Compound; Space group; Functional; Mixing energy relative to K₂AuI₅ and K₂AuBr₅ in the C2/m structure [meV atom⁻¹]
K₂AuI₂Br₃; No. 1; r2SCAN; 0.081